With HSE06 ΔSCF on r2SCAN+rVV10 geometries, we obtain for a surface Ga atom (bonded to 3 As, and to O of the adsorbate; 0.5 Å below the adsorbate-free surface's top heavy atom) beside intact adsorbed iPrOH on bare GaAs(110) (coverage 0.74 per nm²) (remark: its lab check passed, but had no case like this; its calibration, in a metal, may not carry over) a Ga 2p3/2 binding energy (referenced to the vacuum level of the adsorbate-free surface, calibrated to one measured line) of 1122.02 eV. Calculations on an ordered monolayer of the carboxylic acid C7H5F9O2 (R-COOH → RCOO* + ½ H2, R = 1H,1H,2H,2H-perfluorohexyl) on unfunctionalized RuAl(110) with BEEF-vdW on rev-vdW-DF2 geometries (remark: this kind of calculation missed its lab check; r2SCAN+rVV10's magnetism here may be an artefact) yield an optimal packing density among 2.28, 2.66 and 3.19 (lowest energy per molecule) of 3.19 molecules/nm². Calculations on an O atom (of a hydroxyl; neighbours In at 2.22 Å (which has 6 O), In at 2.29 Å (5 O), In at 2.40 Å (6 O); H at 0.972 Å; 0.97 Å from the defect) at interstitial H (charge -1; as a hydroxyl; nearest metals Zn at 2.6 Å, In at 2.6 Å, In at 2.7 Å, In at 2.8 Å and In at 2.8 Å) in amorphous In-Zn oxide (In:Zn = 5:1) with r2SCAN ΔSCF (remark: a learned potential made the glass; it may ionize in a larger cell; metals trap two of the electrons, and in HSE06 such forms are almost never as stable as charge +1; includes a lasting rearrangement of the glass; without the cell's charged background, about 0.2 eV higher per unit of positive charge) yield an O 1s core-level binding energy shift relative to the O average in the defect-free film of 1.31 eV. With rev-vdW-DF2, we obtain for a supported Pd_3 cluster on a single layer of MoSe<sub>2</sub> (lowest-lying isomer found, unreacted with the support) (remark: the same calculation in r2SCAN+rVV10 missed its lab check) an average adatom–adatom binding energy per atom of the cluster, isolated-adatom reference (positive = attractive) of 0.18 eV, a single-atom removal energy, referenced to an isolated adatom on the surface of 0.43 eV, a formation energy per atom with respect to bulk metal of 1.68 eV and an E<sub>bind</sub> per atom, free-atom reference (positive = stable) of 2.34 eV. Calculations on the band of the bend of CH bonded to two C and two Mo (mixed with the bend of CH bonded to two C and Mo; the 2nd highest in wavenumber of 5 such; 2 modes per cell) at the reacting site after the step C5H5* → C5H4* + H* (earlier: Cp is adsorbed alone) on bare (110)-oriented Mo (1.1 nm² surface cell) with r2SCAN+rVV10 (remark: such values missed their lab check in r2SCAN+rVV10; the product may have lower forms) yield a harmonic frequency ω of the band's lowest-frequency mode of 1043 1/cm and a highest harmonic normal-mode frequency within the band of 1063 1/cm. With transition-state theory on rev-vdW-DF2//r2SCAN+rVV10, we obtain for the reaction F* + BF2* → BF3 (ligand's removal by a reducing agent's fragment; following BF3 → BF2* + F*; the grafted B is bonded to two Cu of the surface) on bare Cu(111) (0.88 nm² cell) (remark: not checked against measurements) a log10 of the rate constant in s⁻¹ at 100 °C of 9.6, a log10 of the rate constant in s⁻¹ at 200 °C of 10.2, a log10 of the rate constant in s⁻¹ at 300 °C of 10.6 and a log10 of the rate constant in s⁻¹ at 400 °C of 10.9. With TASK on r2SCAN geometries, we obtain for GaSb (space group F-43m) doped with 5.5×10²⁰ cm⁻³ B occupying 3.12% of the Ga sublattice (periodic dopant array, charge state q = 0, cell fixed to the undoped r2SCAN+rVV10 lattice, no SOC) (remark: the same calculation in HSE06 missed its lab check; other states lie between the host-like edges) a calculated shift in bandgap energy from the undoped to the doped crystal (host-like band edges) of -0.089 eV. With r2SCAN meta-GGA, we obtain for an O atom (bonded to 1 Ga and 2 Zn; 3.87 Å from the defect) at an O vacancy holding one H (charge -1; as H on metal; the missing O was bonded to 1 Ga and 2 Zn; nearest metals Zn at 1.4 Å, Ga at 1.6 Å, Zn at 2.3 Å, Zn at 3.2 Å and Zn at 3.3 Å) in amorphous GaZnO_x (Ga/Zn = 1/2) (remark: such values missed their lab check; a learned potential made the glass; metals trap two of the electrons, and in HSE06 such forms are almost never as stable as charge +1) a C_Q (e²qQ/h) of ¹⁷O of 5.03 MHz and a η<sub>Q</sub> of 0.37. With r2SCAN meta-GGA, we obtain for W_Al at the Σ7 (321)[-111] STGB in CsCl-type NiAl (boundary loaded with 1.09 solute atoms per nm²) a minimum W-Ni distance of 2.46 Å, a minimum W-Al distance of 2.70 Å, a Q<sub>Bader</sub> of solute W of 0.36 e and an additional expansion perpendicular to the boundary plane vs. the clean boundary of 0.01 Å. Calculations on an ordered monolayer of the amine C12H27N (R-NH2 → RNH2*, R = dodecyl) on Al(111) (clean surface) (molecular coverage 4.15 nm⁻², 2 per periodic cell) with rev-vdW-DF2 (remark: not checked against measurements; a thicker slab binds a little more weakly) yield a reaction energy per molecule relative to the uncoated surface and gas-phase molecules (negative = favorable) of -1.57 eV and an area-normalised energy of reaction between the uncoated substrate and the vapour (negative when exothermic) of -6.5 eV/nm². With ωB97M-V//ωB97X-D3(BJ), we obtain for the gas-phase protolysis ZrCl4 + (CH3)2NNH2 → Zr(CH3N(CH3)NH)Cl3 + HCl an Eckart tunnelling correction κ for the highest-energy TS at 100 °C of 1, an Eckart tunnelling correction κ for the highest-energy TS at 200 °C of 1, an Eckart tunnelling correction κ for the highest-energy TS at 300 °C of 1 and an Eckart tunnelling correction κ for the highest-energy TS at 400 °C of 1. Calculations on interstitial H in amorphous In-Ga-Sn oxide (In:Ga:Sn = 4:1:1) (155-atom sample no. 5) with r2SCAN + transition-state theory (remark: a learned potential made the glass; the activation energy is too high, to judge by measurements on In-Ga-Zn oxides) yield an activation energy of the defect diffusion coefficient, charge +1, 100–400 °C of 1.42 eV and a log10 of the diffusion prefactor in cm²/s (charge +1, 100 to 400 °C) of -1.1. With r2SCAN+rVV10, we obtain for a shorted capacitor of polar (Pca21) Hf0.5Zr0.5O2 (001) on Ti-ended TiN(111) and under Nb-ended NbN(111) (8 cation planes thick, ordered alloy, rock-salt TiN and rock-salt NbN strained to fit the film, abrupt single-domain model, polarization counted from cubic fluorite, at the bottom electrode) (remark: this method missed its lab check; an electrode reconstructed; electrons in the film probably pin an interface's barrier; includes any change in the interface's bonding) a Φ<sub>n</sub>(P away from electrode) − Φ<sub>n</sub>(P toward electrode) of 0.47 eV. With r2SCAN on r2SCAN+rVV10 geometries, we obtain for a Cl atom (in Cl2Si; bonded to Si; one of 2 alike) of the adsorbed product of the step SiCl3* → SiCl2* + Cl* (earlier: Si2Cl6 dissociates at its bond to SiCl3; SiCl3 = trichlorosilyl) on bare Si(100), with buckled dimers (p(2×2)) (coverage 0.85 per nm²) (remark: the product may have lower forms) an atoms-in-molecules (AIM) charge on Cl in the ground state of -0.74 e, a Bader charge of Cl with the core hole (hole charge included) of -0.01 e, a screening electrons gained by the adsorbate with the core hole (Bader count, which overstates charge transfer) of 0.65 and a difference between the highest and lowest initial-state Cl 2p3/2 shifts of like atoms of 0.17 eV. With r2SCAN ΔSCF on HSE06 geometries, we obtain for an added F atom (bonded to 1 Si at 1.60 Å; 0.5 Å into the amorphous SiO2 from the interface) at a Si dangling bond (backed by three Si, a centre of the Pb family) with added F (charge 0; 0.1 Å into the Si from the interface) in a stack of Si(110)–SiO<sub>2</sub> interface (remark: atoms' shifts narrowly missed their lab check; one small model of the interface) a F 1s peak position in binding energy (zero at the Si VBM, one-point experimental calibration) of 684.85 eV. Calculations on an O atom (bonded to 1 In and 2 Ga; 2.64 Å from the defect) at interstitial H (charge +1; as a hydroxyl; nearest metals Zn at 2.4 Å, Ga at 2.5 Å, Ga at 2.5 Å, In at 2.7 Å and In at 2.8 Å) in non-crystalline In–Ga–Zn oxide with [In]:[Ga]:[Zn] = 1:4:1 with HSE06 on r2SCAN geometries (remark: such values missed their lab check; a learned potential made the glass) yield a C_Q (e²qQ/h) of ¹⁷O of 5.72 MHz. With a mean-field microkinetic model on RPBE//rev-vdW-DF2 (worse than guessing on published processes), we obtain for the TiF<sub>4</sub>/SiH<sub>3</sub>Cl thermal ALD process for TiSi<sub>2</sub> on Si-terminated C49 TiSi<sub>2</sub>(021) (a < c < b setting) (doses: 10 Pa for 2 s then 100 Pa for 10 s, with 5 s purges) (remark: this model missed its lab check; some by-products' volatility is assumed; saturation is unsure, as dense layers rebuild the surface; no growth of TiSi2; that may be false, as this functional puts deposition too far uphill) a net Si growth per cycle at 400 °C of 0.012 atoms/nm² and a net Ti growth per cycle at 400 °C of 0.00 atoms/nm². Calculations on the reaction F(g) → F(surface) on initially bare Ag(111), after adsorbing 10.4 F per nm² (0.86 nm² cell) with rev-vdW-DF2//r2SCAN+rVV10 (remark: r2SCAN+rVV10 missed its lab check; a rebuilt layer, which a real surface needn't reach) yield a mean reaction energy between zero coverage and this coverage of -3.45 eV. Calculations on Al(hfac)Cl adsorbed on Al/Cu-terminated θ-CuAl2(101) (hfac: hexafluoroacetylacetonate) with r2SCAN+rVV10//rev-vdW-DF2 (remark: the same calculation in rev-vdW-DF2 missed its lab check) yield an E<sub>f</sub> vs. Al(s), HCl(g), H<sub>2</sub>O(g), CH<sub>4</sub>(g), HF(g) and H<sub>2</sub>(g) of 5.62 eV. Calculations on a Si atom occupying an Al lattice site adjacent to a Si atom occupying an Al lattice site in alpha-alumina (R-3c) (charge +1, spin 1/2, about C1 symmetry, nucleus: Si with 3 O at 1.70 to 1.73 Å, part of the defect and with the most spin) with HSE06 hybrid DFT (remark: this charge is never the stable one) yield a net spin within the atom's Voronoi cell of 0.515 electrons, a s contribution to the site's PAW-sphere spin magnetisation of 0.244 electrons, a net p-electron spin within the atom's projector augmented-wave sphere of 0.142 electrons and a d contribution to the site's PAW-sphere spin magnetisation of 0.008 electrons. Calculations on an Au atom occupying a Si lattice site in 4H-silicon carbide (P6<sub>3</sub>mc) (4H polytype, charge +1, spin 1, on the hexagonal site of Si, about Cs symmetry, nucleus: Au with 4 C at 2.09 to 2.14 Å, part of the defect, 2.14 Å from the atom with the most spin) with DD-PBE0 on HSE06 geometries (remark: transition-metal guests' couplings missed their lab check; the ground state is unsure; the orbital term is left out, and may be large) yield an isotropic hyperfine parameter a for ¹⁹⁷Au of -65.0 MHz and a b(¹⁹⁷Au) (A<sub>∥</sub> = A<sub>iso</sub> + 2b) of -9.94 MHz. With r2SCAN on HSE06 geometries, we obtain for a Sn atom occupying a Hf lattice site adjacent to a Nb atom occupying a Hf lattice site in monoclinic hafnium oxide (charge 0, spin 1/2, about C1 symmetry, nucleus: Hf with 7 O at 2.05 to 2.26 Å, 4.04 Å from the atom with the most spin) (remark: hardly checked against measurements for such a metal; the isotropic part lacks core polarization) a Hf-177 isotropic HFCC of 5.79 MHz and an axial part (A∥ − A<sub>iso</sub>)/2 of the ¹⁷⁷Hf hyperfine tensor of 0.57 MHz. With HSE06 hybrid DFT, we obtain for a Bi atom occupying an Y lattice site in trigonal yttrium oxyfluoride (remark: spin-orbit coupling matters here, and is left out; a charge may not be stable; the carriers may be the host's own; the host's gap may be too narrow) a (2+/+) CTL above the VBM of 1.13 eV and a (2+/+) CTL below the CBM of 5.51 eV. With PW6B95-D3(BJ)//ωB97X-D3(BJ), we obtain for the gas-phase protolysis TiH2F2 + H2 → TiH3F + HF (remark: the same calculation in ωB97M-V missed its lab check on transition metals' reaction enthalpies) a molar reaction enthalpy Δ<sub>r</sub>H at T = 298 K of 223.3 kJ/mol. With r2SCAN on r2SCAN+rVV10 geometries, we obtain for the adsorbed product of the step InMe2* → InMe* + Me* (earlier: InMe3 dissociates at its bond to Me) on clean (100)-oriented TiN surface (adsorption density 0.86 nm⁻²) (remark: the program warned about the relaxation's electronic state; the product may have lower forms) a work function after adsorption of 3.46 eV. With RPBE, we obtain for Co substituting for W at the coincidence interface of tetragonal WSi2(110) with Si-terminated 3C-SiC(111) (one solute atom per 0.71 nm², matched at 4:9 surface cells, rotated by 0.2°, SiC strained by -1.7% and -2.5%) (remark: the same calculation in r2SCAN missed its lab check; an idealized interface, with no sites tried inside the SiC) a Rice-Wang ΔW<sub>sep</sub> per solute, solute retained on the cleaved WSi<sub>2</sub> surface (< 0 embrittling) of -0.80 eV. Calculations on the etch step (*O)2SiF2 + HF(g) + H2O(g) → (*O)SiF3 + *OH + H2O(g) (HF breaking the Si-O back bond, with H2O as the proton's relay; once the site has reacted with 1 HF) on hydroxylated α-cristobalite SiO<sub>2</sub>(101) with 4.9 single silanols per nm² (1.63 nm² supercell) with HSE06-D3(BJ)//r2SCAN+rVV10 (remark: r2SCAN+rVV10 missed its lab check on barriers; the saddle may be that of another motion) yield an E<sub>TS</sub> − E<sub>separated</sub> reactants of -0.31 eV. Calculations on an In atom (neighbours O at 2.16, 2.19, 2.20, 2.21, 2.23 and 2.34 Å; nearest metal Zn at 2.99 Å) in amorphous In-Ga-Zn oxide (In:Ga:Zn = 2:3:1) (defect-free, quenched sample 3) with LAK ΔSCF on r2SCAN geometries (remark: not checked against measurements; a learned potential made the glass) yield an In 3d core-level binding energy shift relative to the In average in the defect-free film of 0.32 eV. Calculations on the etch step (*Ge)2(*SiH)Ge• + F2(g) → (*Ge)2(*SiH)GeF + F(g) (the dangling bond taking F from F2) on (2×1)-reconstructed Si<sub>0.5</sub>Ge<sub>0.5</sub>(100) surface with each dimer atom terminated by one hydrogen atom (cell area 1.22 nm²) with HSE06-D3(BJ)//r2SCAN+rVV10 (remark: this method missed its lab check on barriers; no saddle was found; one random arrangement of the alloy; other bonds change too; semilocal DFT tends to lower or remove radicals' barriers) yield a maximum energy increase from any state to any later state along the reaction path, counting desorption of 3.37 eV. Calculations on a Zn atom (neighbours O at 1.94, 1.97, 1.98 and 2.00 Å; nearest metal Ga at 3.00 Å; 2.6 Å from the defect) at interstitial H (charge +1; as a hydroxyl; nearest metals Ga at 2.5 Å, Ga at 2.5 Å, Zn at 2.6 Å, In at 2.7 Å and In at 2.7 Å) in amorphous In-Ga-Zn oxide (In:Ga:Zn = 2:1:2) with HSE06 ΔSCF on r2SCAN geometries (remark: not checked against measurements; a learned potential made the glass; includes a lasting rearrangement of the glass; without the cell's charged background, about 0.2 eV higher per unit of positive charge) yield a Zn 2p core-level binding energy shift relative to the Zn average in the defect-free film of -0.09 eV. Calculations on gaseous CrH2 (name: chromium dihydride) with G0W0@ωB97X-D3(BJ)//ωB97X-D3(BJ) (remark: not checked against measurements) yield an E<sub>B</sub> of occupied level 7 (numbered from the HOMO, degenerate levels grouped) of 11.2 eV. With DFT (PBEsol), we obtain for a single Al adatom on the Ir(100) surface (remark: the same calculation in r2SCAN+rVV10 missed its lab check on barriers) a minimum activation energy for surface diffusion by hopping of 1.137 eV and an exchange diffusion barrier with a surface atom of 1.678 eV.